DFT results

| Crystal | Method | Remark | Result |
|---|---|---|---|
| Au on ZnSe(001) | DFT-r2SCAN | - | γ_int 0.82 J/m² |
| tungsten(110) deposited on carbon(0001) (graphite structure) | r²SCAN+rVV10 | - | interfacial separation 2.17 Å |
| Pnma SrCO3(100) on R-3m YOF(0001) | r²SCAN+rVV10 with HSE06 band edges | - | valence band offset (SrCO₃ relative to YOF) -0.26 eV; conduction band offset (SrCO₃ relative to YOF) -0.52 eV |
| NbY on an a-Al₂O₃ substrate | DFT-r2SCAN | a learned potential made the glass | electrode work function (WF) after interface cleavage 2.908 eV; unrelaxed work of separation 3.762 J/m² |